| Crystal | System | Functional | Remark | Desorption energy of the etch product [eV] |
|---|---|---|---|---|
| β-ZrF$_{4}$ (-111) surface | reaction Zr(HCOO)2* + 2 F* → Zr vacancy + ZrF2(HCOO)2(g) at a top Zr atom (originally bonded to 6 F), 1.80 nm² cell | RPBE//r2SCAN+rVV10 | not checked against measurements | 0.15 |
| uncovered amorphous Al$_{2}$O$_{3}$ surface | reaction Al(HCOO)3* + 3 H* (on O) → Al vacancy holding 3 H + Al(HCOO)3(g) at a top Al atom (originally bonded to 3 O), 1.11 nm² cell | rev-vdW-DF2//r2SCAN+rVV10 | not checked against measurements; one patch of a glass that a learned potential made | 3.77 |
| NiCl2(10-14) | reaction NiH* + Cl* → Ni vacancy + NiHCl(g) at a top Ni atom (originally bonded to 5 Cl), 1.44 nm² cell | RPBE//r2SCAN+rVV10 | not checked against measurements; a state may be metastable | 1.72 |
| chlorinated m-HfO$_{2}$(-111) with 9.2 Cl/nm² | reaction Hf(OCH3)4* → Hf vacancy + Hf(OCH3)4(g) at a top Hf atom (originally bonded to 4 O and 3 Cl), 1.31 nm² cell | RPBE//r2SCAN+rVV10 | not checked against measurements; a state may be metastable; includes the strain of a crowded layer; may include a rearrangement of the surface | 0.64 |
| surface-fluorinated β-Ga$_{2}$O$_{3}$(010), 11.6 F nm⁻² | reaction Ga(CH3CN)2* + 3 F* → Ga vacancy + GaF3(CH3CN)2(g) at a top Ga atom (originally bonded to 3 F and 2 O), 1.37 nm² cell | rev-vdW-DF2//r2SCAN+rVV10 | not checked against measurements; a state may be metastable; the surface is metastable, as it has a lower form | 4.07 |
| α-AlF3(11-20) | reaction Al(NMe2)* + 2 F* → Al vacancy + AlF2(NMe2)(g) at a top Al atom (originally bonded to 5 F), 1.39 nm² cell | r2SCAN+rVV10 | not checked against measurements | 4.50 |
| (0001) surface of ruthenium with one adatom | reaction Ru(CO)5* → Ru(CO)5(g) at the added Ru atom (originally bonded to 3 Ru), 1.57 nm² cell | RPBE//r2SCAN+rVV10 | not checked against measurements; a state may be metastable; its electronic state is in doubt | 0.95 |
| LaF3(0001) | reaction La(acac)* + 2 F* → La vacancy + LaF2(acac)(g) at a top La atom (originally bonded to 9 F), 1.33 nm² cell | r2SCAN+rVV10 | not checked against measurements | 5.92 |
| (100) facet of HfF$_{4}$ | reaction Hf(CF3COO)3* + F* → Hf vacancy + HfF(CF3COO)3(g) at a top Hf atom (originally bonded to 6 F), 1.52 nm² cell | rev-vdW-DF2//r2SCAN+rVV10 | not checked against measurements | 3.99 |
| (10-14) facet of CoCl$_{2}$ | reaction Co(en)* + 2 Cl* → Co vacancy + CoCl2(en)(g) (en = ethylenediamine) at a top Co atom (originally bonded to 5 Cl), 1.49 nm² cell | ωB97M-V//r2SCAN+rVV10 | not checked against measurements | 2.96 |
| fluorinated rutile SnO$_{2}$(110) (9.3 F/nm²) | reaction SnCl* + 3 F* → Sn vacancy + SnF3Cl(g) at a top Sn atom (originally bonded to 5 O and 1 F), 1.29 nm² cell | r2SCAN+rVV10 | not checked against measurements; sensitive to the slab's thickness | 5.76 |
| bare bixbyite Y2O3(111) | reaction Y(HCOO)3* + 3 H* (on O) → Y vacancy holding 3 H + Y(HCOO)3(g) at a top Y atom (originally bonded to 5 O), 1.94 nm² cell | RPBE//r2SCAN+rVV10 | not checked against measurements; a state may be metastable | 3.07 |
| GaF3(01-12) at its fivefold site | reaction Ga(Me2amd)2* + F* → Ga vacancy + GaF(Me2amd)2(g) (Me2amd = N,N'-dimethylacetamidinate) at a top Ga atom (originally bonded to 5 F), 2.01 nm² cell | r2SCAN+rVV10 | not checked against measurements; a state may be metastable | 5.05 |
| bixbyite-structure In$_{2}$O$_{3}$(111) fluorinated to 3.4 F per nm² | reaction In(hfac)2* + F* → In vacancy + InF(hfac)2(g) at a top In atom (originally bonded to 3 O and 3 F), 1.78 nm² cell | RPBE//r2SCAN+rVV10 | not checked against measurements; a state may be metastable | -0.09 |